{"formula": "(0001) KCu3Te3 surface", "sg": "R-3, #148", "xc": "r2SCAN", "surface energy [J/m2]": 0.25}